DFT results

Si(111) surface with each topmost Si atom bonded to one H atom, etch step (*Si)SiHCl2 + HF(g) + H2O(g) → *SiH + H2O(g) + SiHCl2F(g) (HF breaking the last Si-Si back bond, with H2O as the proton's relay), supercell cross-section 1.15 nm² by r2SCAN+rVV10 => ZPE correction to E_a (adsorbed state → TS) -0.08 eV, ΔZPE (separated reactants → TS) 0.07 eV, zero-point contribution to the pre-reaction co-adsorption energy of the two molecules 0.15 eV, ZPE correction to the reaction energy (separated reactants → separated products) 0.02 eV
a-SiO2 surface, OH coverage 4.1 nm⁻², reaction O-H* + O-Si(SiCl3)Cl2* → (O)2Si(SiCl3)Cl* + HCl (later ligand exchange; following O-H* + Si2Cl6 → O-Si(SiCl3)Cl2* + HCl; the grafted Si is bonded to one O of the surface; SiCl3 = trichlorosilyl), periodic surface cell, 1.45 nm² by r2SCAN+rVV10 (remark: one patch of a glass that a learned potential made) => E_ZPE(TS) − E_ZPE(initial state) -0.02 eV